DFT results

Within ωB97M-V//PBE0-D3(BJ), the gas-phase reaction SiH3OH → SiHOH + H2 (remark: this method missed its lab check on main-group barriers) is found to have an enthalpy barrier at 298 K for one step of 267.4 kJ mol⁻¹.
the gas-phase reaction ZnMe(NEtMe) → ZnHMe + MeN=CHMe was studied in CCSD(T)//PBE0-D3(BJ) (remark: not checked against measurements), where its one-step enthalpic barrier at 298 K equals 164.3 kJ mol⁻¹.
Within ωB97M(2)//PBE0-D3(BJ), the gas-phase reaction Sn(NEtMe)2 → SnH(NEtMe) + MeN=CHMe (remark: not checked against measurements) is found to have a one-step enthalpic barrier at 298 K of 135.8 kJ mol⁻¹.
Within r²SCAN-D4//ωB97X-D3(BJ), the gas-phase oxidative addition Pt(CH3)2(cod) + HCl → PtH(CH3)2(cod)Cl (cod: 1,5-cyclooctadiene) (remark: the same calculation in ωB97M-V missed its lab check on activation energies) is found to have an activation enthalpy at 298 K relative to the separated reactants on the singlet surface of 82.1 kJ mol⁻¹.